r2SCAN+U run on Na2CuV2O8 [P21, monoclinic], element: O finished: energy of a vacancy of O in a face = -0.63 eV